DFT results

| crystal | symmetry | method | remark | net magnetization [Bohr magnetons per atom] |
|---|---|---|---|---|
| CaAl₂O₄ | No. 59 | DFT (r2SCAN) | - | 0.00 |
| Li₇Sr₈Mg₃Ga₈Al₁₄N₃₁ | No. 1 | DFT (r2SCAN) | - | 0.00 |
| InAlGe₂Se₂ | No. 160 | r2SCAN+rVV10 | - | 0.00 |
| La₂NSeF | No. 11 | DFT (r2SCAN) | - | 0.00 |
| Sc₇GaN₇ | No. 63 | DFT (r2SCAN) | - | 0.00 |
| Sr₅V₃O₁₃ | No. 174 | HSEsol | - | 0.00 |
| DySe₂ | No. 129 | DFT (r2SCAN) | 4f moments left out | 0.00 |
| SrAgAsO₄ | No. 63 | hybrid DFT (HSE06) | - | 0.00 |